{"formula": "gas-phase reaction VOCl3 + H2O → VOCl2(OH) + HCl", "xc": "transition-state theory on PBE0-D3(BJ)", "remark": "not checked against measurements; the barrier from the reactants' complex may be much higher", "log10 k_eff (s⁻¹) per molecule at 100 Pa co-reactant pressure and 200 °C": -3.3, "log10 k_eff (s⁻¹) per molecule at 100 Pa co-reactant pressure and 300 °C": -2.2, "log10 k_eff (s⁻¹) per molecule at 100 Pa co-reactant pressure and 400 °C": -1.4}
{"formula": "polar orthorhombic (Pca21) ZrO₂ with Y on 6.25% of the cation sites and compensating vacancies on 1.56% of the O sites", "case": "fully relaxed, single Zr₃₀Y₂O₆₃ SQS", "xc": "r²SCAN+rVV10", "⟨ε^S⟩, static relative permittivity": 25.3, "average ion-clamped dielectric constant ε∞": 4.97, "static dielectric constant along the long a axis at fixed strain": 21.2, "clamped static relative permittivity along b": 26.3, "static dielectric constant along the polar c axis at fixed strain": 28.3}
{"formula": "the aqueous cleavage of the Si-O bond of Si((CH2)3NH2)(OH)2-OSiH3 (a cluster model of a low-k film or a silane's monolayer) by HF with H3O⁺", "case": "3 further explicit waters, etchant at 1 mol/L, its parts already together, an alternative to the lowest path found, associative path", "xc": "ωB97M-V/C-PCM//B3LYP-D4", "remark": "this method missed its lab check", "ΔG‡ at 25 °C (maximum rise in G from the reactants or any prior minimum) [kJ/mol]": 48.1}
{"formula": "clean (110) facet of W", "case": "reaction Hf(OtBu)4 → Hf(OtBu)3* + OtBu* (Hf(OtBu)4 = tetrakis(tert-butoxo)hafnium) at a full inhibitor layer of butanethiol (bound by BuSH → C4H9* + S* + ½ H2; 2.7 per nm²), less one molecule per cell,, 1.48 nm² surface unit cell, gas-phase pressure of 10 Pa", "xc": "transition-state theory on r²SCAN+rVV10", "remark": "not checked against measurements; from a constrained structure, not a true saddle; the inhibitors move aside, over an unknown barrier; with estimated vibrations", "lg(A/s⁻¹) for the forward reaction of the adsorbed reactant, T = 250 °C": 9.8, "log10(k/s⁻¹) from the adsorbed state at 250 °C": 0.2}
{"formula": "gaseous AlMe(CF3)", "case": "name: methyl(trifluoromethyl)aluminium", "xc": "binary-encounter-Bethe (BEB) theory on Hartree-Fock orbitals with an ωB97M-V threshold", "remark": "not checked against measurements", "Maxwellian EII rate coefficient at kT_e = 2 eV [m³/s]": 3.6e-16, "Maxwellian EII rate coefficient at kT_e = 3 eV [m³/s]": 2.2e-15, "Maxwellian EII rate coefficient at kT_e = 5 eV [m³/s]": 1.2e-14, "Maxwellian EII rate coefficient at kT_e = 10 eV [m³/s]": 6.1e-14}
{"formula": "AlCl₃ adsorbed on hydroxylated tetragonal SrTiO₃(001), SrO-terminated, with 3.3 OH bridging two Sr and 3.3 lattice OH per nm²", "case": "not dissociated, surface concentration 0.83E14 cm-2", "xc": "rev-vdW-DF2//r²SCAN+rVV10", "remark": "not checked against measurements; the real surface's reconstruction is left out; the surface is metastable, as it has a lower form", "Ead referenced to 0.5 Al₂Cl₆ [eV]": -3.17}
{"formula": "beta-Si₃N₄ (0001) (clean surface)", "case": "P atom (in PH2; bonded to 2 H, and to Si of the surface) of reacted PH3 (split into PH2 (on Si) and H (on N)), at a coverage of 0.67/nm²", "xc": "r²SCAN ΔSCF on r²SCAN+rVV10 geometries", "remark": "its lab check passed, but had no case like this; the surface is metastable, as it has a lower form; other products may be lower", "BE(P 2p3/2) relative to E_vac of the surface prior to adsorption (single-line experimental calibration) [eV]": 134.94}
{"formula": "gas-phase dissociative ionization e⁻ + WCl5(SMe) → WCl5 + SMe⁺ + 2 e⁻", "xc": "r²SCAN-D4//ωB97X-D3(BJ)", "remark": "not checked against measurements", "0 K thermochemical threshold energy [eV]": 10.70}
{"formula": "gas-phase ion-pair production with cation rearrangement (e⁻ + MnOBr₂ → MnOBr⁺ + Br⁻ + e⁻)", "xc": "B2GP-PLYP-D3(BJ)//ωB97X-D3(BJ)", "remark": "not checked against measurements; spin-contaminated", "0 K thermochemical threshold energy [eV]": 7.95}
{"formula": "reaction Ir(acac)2* → Ir(CH3C(O)CHC(CH2)O)(acac)* + H* on Al/Ir-terminated IrAl(110)", "case": "acac: acetylacetonate", "xc": "harmonic transition-state theory on rev-vdW-DF2", "remark": "this method missed its lab check on barriers", "log10 of the forward rate coefficient in s⁻¹ at 200 °C": 9.6, "log10 of the forward rate coefficient in s⁻¹ at 300 °C": 10.1, "log10 of the forward rate coefficient in s⁻¹ at 400 °C": 10.5, "log10 of the reverse reaction rate per site in s⁻¹ at unit coverages and 300 °C": 3.0}
{"formula": "single Li atom on freestanding monolayer h-BN with one N vacancy", "xc": "RPBE on r²SCAN+rVV10 geometries", "remark": "not checked against measurements", "crossing barrier from the upper face to the lower face, with the landed adatom as initial state [eV]": 2.95, "energy barrier for penetration through the sheet from below, measured from the landing site [eV]": 2.95}
{"formula": "amorphous InGaZnO4 of low density (5.53 g/cm³)", "case": "O atom (bonded to 2 In and 1 Zn at 1.96 to 2.07 Å), defect-free, quenched sample 7", "xc": "HSE06 on r²SCAN geometries", "remark": "such values missed their lab check; a learned potential made the glass", "NQCC C_Q for ¹⁷O [MHz]": -3.72}
{"formula": "gaseous MnOCl2", "case": "name: dichlorooxomanganese", "xc": "ωB97M-V//ωB97X-D3(BJ)", "ground-state spin multiplicity (2S + 1)": 4}
{"formula": "beta-ZrF₄ (100)", "case": "reaction Zr* + 4 F* + TMEDA(g) → Zr vacancy + ZrF4(TMEDA)(g) (TMEDA = tetramethylethylenediamine) at a top Zr atom (originally bonded to 6 F), A = 1.54 nm² per surface cell", "xc": "rev-vdW-DF2//r²SCAN+rVV10", "remark": "not checked against measurements", "overall energy of reaction per atom etched [eV]": 0.80}
{"formula": "wurtzite (B4) ZnO with a bare (101̄0) surface", "case": "Cl atom (in ClMoO2; bonded to Mo, and to Zn of the surface) of the adsorbed product of the step MoO2Cl2 → MoO2Cl* + Cl*, at a coverage of 0.75/nm²", "xc": "r²SCAN+rVV10", "remark": "the product may have lower forms", "bonded Cl–Mo distance [Å]": 2.46, "adsorbate–substrate bond distance d(Cl–Zn) [Å]": 2.35, "height above the topmost non-hydrogen atom of the adsorbate-free surface [Å]": 2.0}
{"formula": "wurtzite Al₀.₆₇Sc₀.₃₃N with 8.33% Ga on the cation sublattice", "case": "(0001) film, -1% biaxial strain, one Al₂₈Sc₁₆Ga₄N₄₈ SQS", "xc": "r²SCAN", "remark": "not checked against measurements", "cell parameter a [Å]": 3.236, "c lattice parameter [Å]": 5.097}